r2SCAN gives an O atom (bonded to 2 Ga and 1 Zn; 2.86 Å from the defect) at interstitial H (charge -1; as a hydroxyl; nearest metals Ga at 2.3 Å, Ga at 2.4 Å, Ga at 2.4 Å, Zn at 2.7 Å and Ga at 3.1 Å) in amorphous Ga-Zn-O with Ga:Zn = 5:1 (remark: not checked against measurements; a learned potential made the glass; metals trap two of the electrons; includes a lasting rearrangement of the glass; without the cell's charged background, about 0.2 eV higher per unit of positive charge; with the core hole its sign may differ) an initial-state contribution to the O 1s binding energy shift from the average over O atoms in the defect-free film of 0.05 eV and an O 1s binding energy shift in the initial-state approximation, relative to the same atom without the defect of 0.08 eV.
RPBE//r2SCAN+rVV10 gives initially bare ZrN(100), after replacing 7.2 N per nm² by O (0.84 nm² cell) a work function of 2.46 eV and a work function change relative to the unmodified surface of 0.33 eV.